First-principles data

* Pt2TiAl (space group P63/mmc): DFT (r2SCAN) magnetic moment per atom 0.00 μB/atom
* WO2 (tungsten dioxide) (space group P21, no. 4): r2SCAN+U magnetic moment per atom 0.00 μB/atom
* Sr4Ga6O12(O2) (space group R3m, no. 160): hybrid DFT (HSE06) magnetic moment per atom 0.00 μB/atom
* NaLiNi3Ga5 (space group P4/nmm, no. 129): r2SCAN+rVV10 magnetic moment per atom 0.00 μB/atom
* CsNdS2 (space group R-3m): r2SCAN+rVV10 (remark: 4f moments left out) magnetic moment per atom 0.00 μB/atom
* Ni3Al2Si2 (space group R-3m): DFT (r2SCAN) magnetic moment per atom 0.00 μB/atom
* Sn3O2Br2 (space group C2/m, no. 12): r2SCAN+rVV10 magnetic moment per atom 0.00 μB/atom
* MnTa3O6 (space group C2/m, no. 12): DFT (r2SCAN) magnetic moment per atom 0.00 μB/atom
* MgTiN2 (space group R-3m, no. 166): hybrid DFT (HSE06) magnetic moment per atom 0.00 μB/atom
* Y3Pd3Ga8 (space group Immm, no. 71): DFT (r2SCAN) magnetic moment per atom 0.00 μB/atom
* Ti4NbN5 (space group P63/mmc, no. 194): DFT (r2SCAN) magnetic moment per atom 0.00 μB/atom
* KHgPdAlS4 (space group I-4, no. 82): hybrid DFT (HSE06) magnetic moment per atom 0.00 μB/atom